DFT results

compound & system & functional & computed VBM–CBM gap [eV] \\
\hline
ordered Sb2S1.5Se1.5 & two-dimensional crystal & HSE06 & 1.61 \\